First-principles data

Q: What does optB88-vdW//rev-vdW-DF2 give for the decomposition of surface-bound (CH3)3CNH2 to surface-bound (CH3)3CNH and hydrogen adatom on Mo(111) (remark: the same calculation in rev-vdW-DF2 missed its lab check)?
A: The activation energy (E_a) relative to the adsorbed reactant state is 0.78 eV and the E_TS relative to the gas-phase reactant is -0.67 eV.

Task: estimate the RPBE//rev-vdW-DF2 result for the reaction CH2CH* → CH2C* + H* on Ni/Si-terminated NiSi(010) (axes b < a < c) (remark: the barrier may be too low, as DFT didn't follow the whole path).
Answer: activation energy (E_a) relative to the adsorbed reactant state 1.02 eV

Task: estimate the RPBE//rev-vdW-DF2 result for the reaction Ru(chd)(CO)* → Ru(chd)* + CO* on Ru(10-15) (chd: 1,3-cyclohexadiene) (remark: the top lies below the separated reactants or products).
Answer: activation energy (E_a) relative to the adsorbed reactant state -0.03 eV

Task: estimate the rev-vdW-DF2 result for the reaction Ni(CH2CHCH2)(Cp)* → Ni(cyclo[CCHCHCHCH])(CH2CHCH2)* + H* on Al/Ni-terminated NiAl(110) (remark: this method missed its lab check).
Answer: activation energy (E_a) relative to the adsorbed reactant state 0.79 eV and E_TS relative to the gas-phase reactant 0.19 eV

Q: What does RPBE//rev-vdW-DF2 give for the reaction Mo(NH2)(HF)F3* → Mo(NH2)F3* + HF* on Mo/N-terminated β-Mo2N(001) (remark: the top lies below the separated reactants or products)?
A: The activation energy (E_a) relative to the adsorbed reactant state is -0.01 eV.

Task: estimate the r2SCAN+rVV10//rev-vdW-DF2 result for the reaction Ti(N(CH3)2)2(NH)Cl* → Ti(N(CH3)2)2NCl* + H* on N/Ti-terminated TiN(100) (remark: the same calculation in rev-vdW-DF2 missed its lab check).
Answer: activation energy (E_a) relative to the adsorbed reactant state 1.62 eV

Task: estimate the r2SCAN+rVV10//rev-vdW-DF2 result for the reaction SiH3OC(CH3)(CHC(CH3)(O))* → SiH2OC(CH3)(CHC(CH3)(O))* + H* on Sc/Si-terminated ScSi(010) (axes c < a < b) (remark: the same calculation in rev-vdW-DF2 missed its lab check; the program warned about an electronic state; a lower, chelated state may have been missed; it probably has a faster way to split).
Answer: activation energy (E_a) relative to the adsorbed reactant state 0.52 eV

Q: What does r2SCAN+rVV10//rev-vdW-DF2 give for the reaction Ti(CH3CH(CH2)CH3)(CH3)Cl2* → Ti(CH3C(CH2)CH3)(CH3)Cl2* + H* on Al-terminated γ-TiAl(110) (remark: the same calculation in rev-vdW-DF2 missed its lab check; the slab's lower magnetic state isn't used; further bonds break past the saddle)?
A: The activation energy (E_a) relative to the adsorbed reactant state is 0.90 eV.

Q: What does r2SCAN+rVV10//rev-vdW-DF2 give for Al(CH3)3* dissociation into Al(CH3)2* and CH3* on Cu(111) (remark: the same calculation in rev-vdW-DF2 missed its lab check; only an estimate, as no saddle converged)?
A: The activation energy (E_a) relative to the adsorbed reactant state is 0.21 eV and the E_TS relative to the gas-phase reactant is -0.90 eV.

Task: estimate the RPBE//rev-vdW-DF2 result for the reaction Mo(N(CH3)2)2* → Mo(CH3NCH2)(N(CH3)2)* + H* on Si-terminated tetragonal MoSi2(112) (remark: the barrier may be too low, as DFT didn't follow the whole path).
Answer: activation energy (E_a) relative to the adsorbed reactant state 0.79 eV

Task: estimate the RPBE//rev-vdW-DF2 result for the reaction SiF* → F* + Si* on Si/Ti-terminated Ti5Si3(0001) (remark: its magnetic state may differ from rev-vdW-DF2's; the program warned about an electronic state).
Answer: activation energy (E_a) relative to the adsorbed reactant state 0.28 eV

Q: What does RPBE//rev-vdW-DF2 give for the reaction CH2NH2* → CHNH2* + H* on Si-terminated ZrSi2(021) (axes c < a < b)?
A: The activation energy (E_a) relative to the adsorbed reactant state is 1.36 eV.

Task: estimate the RPBE//rev-vdW-DF2 result for the reaction SiN(CH3)2(a) → N(CH3)2(a) + Si(a) on Mo3Si(110) (Si termination).
Answer: activation energy (E_a) relative to the adsorbed reactant state 0.14 eV

Q: What does rev-vdW-DF2 give for *CH2NH2 → *CHNH2 + *H on t-WSi2(112) (tetragonal phase, Si-terminated) (remark: this method missed its lab check; the barrier may be too low, as DFT didn't follow the whole path)?
A: The activation energy (E_a) relative to the adsorbed reactant state is 1.19 eV.

Q: What does rev-vdW-DF2 give for the conversion of adsorbed N<sub>2</sub>H<sub>4</sub> to 2 NH<sub>2</sub> adsorbates on acac/Rh(111) at a surface ligand density of 1.3 nm⁻² (1.57 nm² cell, acac: acetylacetonate) (remark: this method missed its lab check on clean surfaces' barriers)?
A: The activation energy (E_a) relative to the adsorbed reactant state is 0.50 eV and the reverse barrier referenced to the products adsorbed separately is 1.62 eV.

Q: What does RPBE//rev-vdW-DF2 give for the elementary step Ta(NH3)I2(ad) → TaI2(ad) + NH3(ad) on ε-TaN(10-11) terminated by N atoms?
A: The activation energy (E_a) relative to the adsorbed reactant state is 0.95 eV.

Q: What does rev-vdW-DF2 give for the reaction CH3CHCH2* → CH3CHCH* + H* on Ru/Si-terminated CsCl-type RuSi(110) (remark: this method missed its lab check)?
A: The activation energy (E_a) relative to the adsorbed reactant state is 0.81 eV and the E_TS relative to the gas-phase reactant is -0.12 eV.

Q: What does optB88-vdW//rev-vdW-DF2 give for *RuO3 → *RuO2 + *O on RuAl(100) (Al-terminated) (remark: the same calculation in rev-vdW-DF2 missed its lab check)?
A: The activation energy (E_a) relative to the adsorbed reactant state is 0.31 eV and the E_TS relative to the gas-phase reactant is -6.48 eV.

Task: estimate the r2SCAN+rVV10//rev-vdW-DF2 result for the reaction Zn(iPr-amd)* → Zn* + iPr-amd* on Co(0001) (iPr-amd: N,N'-diisopropylacetamidinate) (remark: the same calculation in rev-vdW-DF2 missed its lab check; its magnetic state may differ from rev-vdW-DF2's).
Answer: activation energy (E_a) relative to the adsorbed reactant state 0.54 eV

Q: What does r2SCAN+rVV10//rev-vdW-DF2 give for the reaction SiCl3* → SiCl2* + Cl* on Si-terminated NbSi2(10-12) (remark: the same calculation in rev-vdW-DF2 missed its lab check)?
A: The activation energy (E_a) relative to the adsorbed reactant state is 0.15 eV.

Task: estimate the r2SCAN+rVV10//rev-vdW-DF2 result for the elementary step CH3CH2CHC* → CH3CHCHC* + H* at the Co/Si-terminated (100) surface of CoSi (remark: the same calculation in rev-vdW-DF2 missed its lab check; the slab's lower magnetic state isn't used).
Answer: activation energy (E_a) relative to the adsorbed reactant state 0.48 eV

Task: estimate the optB88-vdW//rev-vdW-DF2 result for the reaction Ti(N(CH3)2)Cl* → Ti(N(CH3)2)* + Cl* on Si-terminated C49-TiSi2(021) (axes a < c < b) (remark: the same calculation in rev-vdW-DF2 missed its lab check).
Answer: activation energy (E_a) relative to the adsorbed reactant state 0.80 eV

Q: What does RPBE//rev-vdW-DF2 give for the reaction CH2CO* → CHCO* + H* on Ir(111)?
A: The activation energy (E_a) relative to the adsorbed reactant state is 0.26 eV and the E_TS relative to the gas-phase reactant is -0.60 eV.

Task: estimate the r2SCAN+rVV10//rev-vdW-DF2 result for the reaction HN(CH3)2* → N(CH3)2* + H* on W(110) (remark: the same calculation in rev-vdW-DF2 missed its lab check).
Answer: activation energy (E_a) relative to the adsorbed reactant state 0.85 eV and E_TS relative to the gas-phase reactant -0.72 eV